First-principles data

PBE+D3 predicts that a neutral phosphorus vacancy (site 1 of 2) in Ga$_{5}$P$_{2}$AsSb$_{2}$ (Cm, No. 8) (supercell size: 30 atoms, reference: pure elements) (remark: doubtful: it includes the strain energy of another functional's geometry) has a ΔE$_{f}$ of 2.69 eV.